Simulation summary

Formula & Symmetry & Case & Theory & Result \\
\hline
C$_{2}$H$_{2}$N$_{4}$O$_{3}$ & P2$_{1}$/c, No. 14 & - & r²SCAN+rVV10 & mean C Bader volume 4.6 Å3; mean H Bader volume 2.3 Å3; mean O Bader volume 16.0 Å3; mean N Bader volume 11.5 Å3 \\
CsSb2S4 & P-1 & 121Sb Mössbauer spectrum & r²SCAN+rVV10 & ⟨δ⟩ relative to InSb -4.74 mm/s \\
Sc$_{4}$AuAsTe$_{2}$ & P2/m, No. 10 & - & r2SCAN meta-GGA & unscreened Drude plasma frequency ħω_p 2.65 eV; lowest principal unscreened plasma frequency 2.38 eV; lowest plasmon energy 15.60 eV; solar-weighted absorptance of an optically thick sample 58 %; luminous transmittance T$_{lum}$ for a 10 nm thin film 42 %; hyperbolic bandwidth 0.00 eV \\
Cu$_{3}$Mn$_{4}$S$_{8}$ & Cm, No. 8 & - & r2SCAN meta-GGA & copper 3d density of states at the Fermi energy per eV per copper atom 0.26; manganese 3d density of states at the Fermi energy per eV per manganese atom 0.14; sulfur 3p density of states at the Fermi energy per eV per sulfur atom 0.25 \\
C$_{12}$H$_{12}$I$_{3}$N$_{2}$Sb & P-1, No. 2 & - & r²SCAN+rVV10 & Pugh's ductility index (B/G) 2.17; P-wave velocity V$_{P}$ 2.68 km/s; transverse wave speed c$_{T}$ 1.43 km/s; mean sound velocity v$_{m}$ 1.60 km/s; Debye temperature (Θ$_{D}$) 197 K; κ$_{L}$,min 0.53 W m-1 K-1 \\
Sr$_{3}$Po$_{2}$Se & P-3m1, No. 164 & - & r²SCAN+rVV10 & ab-plane hole mass 0.50 m_0; hole effective mass along c 1.1 m_0 \\
Sc$_{2}$InAl$_{2}$ & P4/mbm, No. 127 & - & r2SCAN meta-GGA & Sc-site V$_{zz}$ 3.70 ×10²¹ V/m²; asymmetry parameter η of the Sc EFG tensor 0.24; size of the Sc NMR quadrupolar coupling C$_{Q}$ 19.7 MHz; max. NQR freq. (Sc) 4.19 MHz; In-site V$_{zz}$ 2.98 ×10²¹ V/m²; asymmetry parameter η of the In EFG tensor 0.00 \\
C$_{8}$H$_{6}$Cl$_{2}$LiN$_{2}$O$_{5}$ & P-1, No. 2 & - & HSE06 hybrid DFT & computed bandgap energy 1.25 eV \\
Sr$_{2}$Au$_{3}$Al$_{6}$ & P-62m, No. 189 & - & r2SCAN meta-GGA & N(E$_{F}$) including spin-orbit coupling 0.34 per eV per atom \\
MnNiRhZn & F-43m & - & r2SCAN meta-GGA & volume-normalised absorption cross-section of a small spherical particle in water over 400–700 nm 16 μm²/μm³; volume-normalised absorption cross-section of a small spherical particle in water over 700–1350 nm 4.7 μm²/μm³ \\
Cs$_{2}$HgGeTe$_{4}$ & I-42m, No. 121 & - & r²SCAN+rVV10 & conduction-band effective mass 0.37 m_0 \\
Sc$_{2}$NiCu$_{6}$ & C2/m, No. 12 & - & r2SCAN meta-GGA & formation energy from the elements -0.15 eV/atom \\
C$_{12}$H$_{16}$Br$_{2}$CuN$_{2}$O$_{3}$ & P-1, No. 2 & - & HSE06 hybrid DFT & computed minimum direct energy gap 3.50 eV \\
Na$_{2}$Cu$_{2}$TiTe$_{4}$ & C2/m, No. 12 & - & r²SCAN+rVV10 & electron occupation of the 5p subshell per tellurium atom 4.8; normalized first moment of the occupied Te 5p projected density of states about E$_{F}$ -3.16 eV \\
Rb$_{2}$MnF$_{6}$ & Fm-3m, No. 225 & - & r²SCAN + spin-orbit coupling & orbital moment of Mn for a-axis magnetisation -0.017 μB \\
EuPt4In & F-43m & - & r2SCAN meta-GGA & real dielectric function ε$_{1}$(633 nm) 6.3; ε″(633 nm) 25 \\